{"compound": "β-SiC", "system": "interstitial H adjacent to Si-site B, ground-state configuration in each charge state", "method": "r²SCAN", "remark": "not checked against measurements", "lowest eigenvalue of the elastic dipole tensor in charge state 0 (positive for lattice expansion) [eV]": -8.0, "median of the three elastic dipole tensor eigenvalues for the defect with charge 0 (positive when the crystal tends to expand) [eV]": -8.0, "highest principal component of the elastic dipole tensor, P_max (charge state 0, positive for expansion of the host) [eV]": 10.3}
{"compound": "hexagonal La2O3", "system": "La vacancy adjacent to La-site Zr, most stable configuration on the diffusion path", "method": "r²SCAN", "remark": "a rival form or path lies close; not checked against measurements", "lowest eigenvalue of the elastic dipole tensor in charge state -2, with the Fermi level at the VBM (positive for lattice expansion) [eV]": -5.2, "middle eigenvalue of the elastic dipole tensor, charge state -2, EF at the valence band maximum (positive for lattice expansion) [eV]": -1.5, "largest principal value of the elastic dipole tensor in charge state -2 with the Fermi level at the VBM (positive for lattice expansion) [eV]": 2.4}